Calculated properties

monoclinic NbCoNaSe$_3$ (P2$_1$/m) by r2SCAN → minimum Co–Se interatomic distance 2.36 angstrom, minimum Nb–Se interatomic distance 2.55 angstrom, minimum Na–Se interatomic distance 2.94 angstrom
tetragonal PuS$_2$ (P4/nmm) by r2SCAN → nearest-neighbour S–S distance 2.80 angstrom, minimum Pu–S interatomic distance 2.89 angstrom
orthorhombic WNb$_2$Si$_6$ (C222) by r2SCAN → nearest-neighbour Si–Si distance 2.53 angstrom, minimum W–Si interatomic distance 2.57 angstrom, minimum Nb–Si interatomic distance 2.58 angstrom
Ni4Ga3Al (P4/mmm) by r2SCAN → minimum Ni–Al interatomic distance 2.48 angstrom, minimum Ni–Ga interatomic distance 2.49 angstrom
monoclinic Sn$_2$HgBr$_4$ (Cc) by r2SCAN+rVV10 → minimum Sn–Br interatomic distance 2.76 angstrom, minimum Hg–Sn interatomic distance 2.87 angstrom
monoclinic WTe$_3$O$_{12}$ (P2) by r2SCAN → minimum W–O interatomic distance 1.87 angstrom, minimum Te–O interatomic distance 1.91 angstrom
monoclinic NpYRb$_2$Te$_4$ (P2/m) by r2SCAN+rVV10 → minimum Y–Te interatomic distance 3.11 angstrom, minimum Np–Te interatomic distance 3.16 angstrom, minimum Rb–Te interatomic distance 3.60 angstrom
cubic CmPd$_3$ (Pm$\bar{3}$m) by r2SCAN → shortest Cm–Pd bond length 2.93 angstrom